DFT results

We ran r²SCAN on KHfON (Pca2$_1$) and found that its electrons per atom (filled shells, N 2p) is 4.2 and its band centre from the valence band top (filled shells, N 2p) is -1.70 eV.
We ran r2SCAN+rVV10 on C$_8$H$_6$N$_2$O$_5$W (P$\bar{1}$) and found that its electrons per atom (filled shells, N 2p) is 3.8, its band centre from the valence band top (filled shells, N 2p) is -5.89 eV, its electrons per atom (filled shells, H 1s) is 0.6 and its band centre from the valence band top (filled shells, H 1s) is -6.74 eV.
When Pd$_2$In$_3$ (P$\bar{3}$m1) is calculated with r²SCAN, the electrons per atom (filled shells, Pd 4d) is 9.3, the band centre from the Fermi level (filled shells, Pd 4d) is -3.43 eV, the electrons per atom (filled shells, In 5s) is 1.0, the band centre from the Fermi level (filled shells, In 5s) is -6.15 eV, the electrons per atom (filled shells, In 5p) is 2.0 and the band centre from the Fermi level (filled shells, In 5p) is -3.47 eV.
When Ca$_2$AuIn (P4/mmm) is calculated with r²SCAN, the electrons per atom (filled shells, Au 5d) is 9.8, the band centre from the Fermi level (filled shells, Au 5d) is -4.62 eV, the electrons per atom (filled shells, In 5s) is 1.5, the band centre from the Fermi level (filled shells, In 5s) is -5.12 eV, the electrons per atom (filled shells, In 5p) is 2.8 and the band centre from the Fermi level (filled shells, In 5p) is -1.46 eV.
When LaRhAl (P-62m) is calculated with r²SCAN, the electrons per atom (filled shells, Al 3p) is 2.0 and the band centre from the Fermi level (filled shells, Al 3p) is -2.57 eV.
When TlSb(CO$_3$)$_2$ (C2/c) is calculated with r2SCAN+rVV10, the electrons per atom (filled shells, Sb 5p) is 1.4, the band centre from the valence band top (filled shells, Sb 5p) is -3.80 eV, the electrons per atom (filled shells, C 2p) is 1.4, the band centre from the valence band top (filled shells, C 2p) is -6.06 eV, the electrons per atom (filled shells, O 2p) is 4.7 and the band centre from the valence band top (filled shells, O 2p) is -3.42 eV.
When La$_4$NiAl$_3$O$_{12}$ (I4/mmm) is calculated with r2SCAN+U, the electrons per atom (filled shells, Al 3p) is 0.6, the band centre from the valence band top (filled shells, Al 3p) is -4.58 eV, the electrons per atom (filled shells, O 2p) is 5.0 and the band centre from the valence band top (filled shells, O 2p) is -2.80 eV.
We ran r2SCAN+U on Ra$_2$Fe(HP$_2$O$_7$)(P$_2$O$_7$) (P1) and found that its electrons per atom (filled shells, Fe 3d) is 5.6, its band centre from the valence band top (filled shells, Fe 3d) is -5.70 eV, its electrons per atom (filled shells, H 1s) is 0.4, its band centre from the valence band top (filled shells, H 1s) is -8.24 eV, its electrons per atom (filled shells, P 3p) is 1.1 and its band centre from the valence band top (filled shells, P 3p) is -5.32 eV.
When Zr$_2$Nb$_4$C$_3$P$_3$ (C2/c) is calculated with r²SCAN, the electrons per atom (filled shells, Zr 4d) is 3.0, the electrons per atom (filled shells, Nb 4d) is 4.1, the electrons per atom (filled shells, C 2p) is 3.2, the band centre from the Fermi level (filled shells, C 2p) is -4.17 eV, the electrons per atom (filled shells, P 3p) is 3.7 and the band centre from the Fermi level (filled shells, P 3p) is -3.81 eV.
When K$_2$NaInSb$_2$ (Cmce) is calculated with r2SCAN+rVV10, the electrons per atom (filled shells, K 3p) is 6.0, the band centre from the valence band top (filled shells, K 3p) is -14.69 eV, the electrons per atom (filled shells, In 5s) is 1.2, the band centre from the valence band top (filled shells, In 5s) is -5.49 eV, the electrons per atom (filled shells, In 5p) is 2.0 and the electrons per atom (filled shells, Sb 5s) is 1.6.
We ran r²SCAN on AgCoIO$_6$ (C2) and found that its electrons per atom (filled shells, O 2p) is 4.9 and its band centre from the valence band top (filled shells, O 2p) is -3.74 eV.
We ran r²SCAN on Ni8AlSi2 (Immm) and found that its electrons per atom (filled shells, Ni 3d) is 8.9, its band centre from the Fermi level (filled shells, Ni 3d) is -2.04 eV, its electrons per atom (filled shells, Al 3p) is 2.5, its band centre from the Fermi level (filled shells, Al 3p) is -4.14 eV, its electrons per atom (filled shells, Si 3p) is 3.1 and its band centre from the Fermi level (filled shells, Si 3p) is -4.76 eV.
When C20H12F4N2 (P21/c) is calculated with r2SCAN+rVV10, the electrons per atom (filled shells, F 2p) is 5.2 and the band centre from the valence band top (filled shells, F 2p) is -6.42 eV.
We ran r²SCAN on LaZn$_2$Ge (P4/mmm) and found that its electrons per atom (filled shells, Ge 4s) is 1.6, its band centre from the Fermi level (filled shells, Ge 4s) is -7.96 eV, its electrons per atom (filled shells, Ge 4p) is 3.1 and its band centre from the Fermi level (filled shells, Ge 4p) is -2.16 eV.
We ran r²SCAN on Mg$_4$SnBi (C2/c) and found that its electrons per atom (filled shells, Bi 6p) is 4.7 and its band centre from the Fermi level (filled shells, Bi 6p) is -3.15 eV.
When C$_7$H$_5$Br$_2$NS (P2$_1$/c) is calculated with r2SCAN+rVV10, the electrons per atom (filled shells, C 2p) is 2.7, the band centre from the valence band top (filled shells, C 2p) is -5.24 eV, the electrons per atom (filled shells, H 1s) is 0.6, the band centre from the valence band top (filled shells, H 1s) is -6.39 eV, the electrons per atom (filled shells, N 2p) is 3.6 and the band centre from the valence band top (filled shells, N 2p) is -6.60 eV.